crystal	case	theory	remark	Al 2p3/2 binding energy (referenced to the vacuum level of the adsorbate-free surface, calibrated to one measured line) [eV]
clean α-Al$_2$O$_3$(0001) slab	surface Al atom (bonded to 5 O; 1.5 Å below the adsorbate-free surface's top heavy atom) beside reacted CF2 (split into CF (on Al and O) and F (on Al)), areal coverage of 0.73 per square nanometer	HSE06 ΔSCF on r²SCAN+rVV10 geometries	its lab check passed, but had no case like this; its calibration, in a metal, may not carry over; other products may be lower	78.91